Si dangling orbital (•Si≡Ge2O) in the near-interface region of HfO₂/SiO₂ on (001)-oriented Si₀.₇₅Ge₀.₂₅ strained to the Si lattice, 0.4 Å into the Si0.75Ge0.25 from interface 4, the lower (001) face of Si0.75Ge0.25 against SiO2, total charge 0, reaction: Si-H + NH3 → Si-NH2 + H2
functional: HISS
remark: one path at one site in one model; not checked against measurements
E_TS − [E(neutral passivated site) + E(NH₃, gas)]: 1.51 eV

Si DB backed by three N atoms near the interface of Si₃N₄ with the polar faces of GaN, 5.1 Å into the amorphous Si3N4 from interface 2, the N face, (000-1), of GaN against Si3N4, total charge 0, reaction: among the atoms of Si-H + NH3, a step that breaks Si-H, Si-H and N-H and forms Si-H, Si-H and H-N
functional: r2SCAN+rVV10
remark: one path at one site in one model; a more direct path may be much lower; not checked against measurements
E_TS − [E(neutral passivated site) + E(NH₃, gas)]: 2.11 eV